According to B2GP-PLYP-D3(BJ)//ωB97X-D3(BJ), the gas-phase dissociation TiEt4 → TiEt3 + C2H5 (remark: not checked against measurements) has a D_0 of 2.69 eV.
At the B2GP-PLYP-D3(BJ)//ωB97X-D3(BJ) level, the gas-phase dissociation Ni(CO)2(NCMe) → Ni(CO)(NCMe) + CO (NCMe: acetonitrile) (remark: not checked against measurements) shows a D_0 of 1.27 eV.
According to PBE0-D3(BJ)//ωB97X-D3(BJ), the gas-phase dissociation MgCp(NHtBu) → MgCp + NHtBu (remark: not checked against measurements) has a D_0 of 3.11 eV.